DFT results

We ran DFT-r2SCAN on monoclinic SrPb2OsO6 [P21/c] and found that its density of states at the Fermi level is 0.23 per eV per atom. When Sc11Rh4In9 [Cmmm] is calculated with DFT-r2SCAN, the density of states at the Fermi level is 0.44 per eV per atom. We ran DFT-r2SCAN on hexagonal TaMoCo6 [P-6m2] and found that its density of states at the Fermi level is 0.57 per eV per atom. We ran DFT-r2SCAN on monoclinic Ta4Nb2Ga3C3 [C2/c] and found that its density of states at the Fermi level is 0.39 per eV per atom. We ran DFT-r2SCAN on tetragonal BaAu4Al4 [I4/m] and found that its density of states at the Fermi level is 0.18 per eV per atom. When MgMn5Rh6 [Immm] is calculated with DFT-r2SCAN, the density of states at the Fermi level is 0.66 per eV per atom. We ran DFT-r2SCAN on Sr3Mg2Pd4 [C2/m] and found that its density of states at the Fermi level is 0.46 per eV per atom. We ran DFT-r2SCAN on cubic Ru2GaAl [Fm-3m] and found that its density of states at the Fermi level is 0.82 per eV per atom. When monoclinic Sr2YHfAs4 [P2/m] is calculated with r2SCAN+rVV10, the density of states at the Fermi level is 0.34 per eV per atom. We ran r2SCAN+rVV10 on tetragonal InGa2Se4 [P-42m] and found that its density of states at the Fermi level is 0.33 per eV per atom. When rhombohedral SrLa2Ag2Al7 [R-3m] is calculated with DFT-r2SCAN, the density of states at the Fermi level is 0.44 per eV per atom. We ran DFT-r2SCAN on tetragonal SrRhBN [P4/nmm] and found that its density of states at the Fermi level is 0.28 per eV per atom. We ran DFT-r2SCAN on tetragonal CaMg8Pd4 [I4/mmm] and found that its density of states at the Fermi level is 0.39 per eV per atom. When Zr [Fm-3m] is calculated with DFT-r2SCAN, the density of states at the Fermi level is 1.43 per eV per atom. We ran DFT-r2SCAN on Pd2Pt8Ge [C2/m] and found that its density of states at the Fermi level is 1.05 per eV per atom. We ran DFT-r2SCAN on body-centered tetragonal Sn [I4/mmm] and found that its density of states at the Fermi level is 0.51 per eV per atom. When MnRuIrAl [F-43m] is calculated with DFT-r2SCAN, the density of states at the Fermi level is 0.49 per eV per atom. We ran DFT-r2SCAN on monoclinic Sc3Cu2Al4 [C2/m] and found that its density of states at the Fermi level is 0.63 per eV per atom. When monoclinic Pd8SnSi2 [C2/m] is calculated with DFT-r2SCAN, the density of states at the Fermi level is 0.35 per eV per atom. We ran DFT-r2SCAN on La2Ag4Zn3Al [P-4m2] and found that its density of states at the Fermi level is 0.71 per eV per atom. When orthorhombic CaGaAl2 [Pnma] is calculated with DFT-r2SCAN, the density of states at the Fermi level is 0.28 per eV per atom. When cubic NaEuPd4 [F-43m] is calculated with DFT-r2SCAN, the density of states at the Fermi level is 1.07 per eV per atom. When orthorhombic SmRh2Sn4 [Pnma] is calculated with DFT-r2SCAN, the density of states at the Fermi level is 0.28 per eV per atom. When Ca2AgAu2 [P4/mbm] is calculated with DFT-r2SCAN, the density of states at the Fermi level is 0.32 per eV per atom.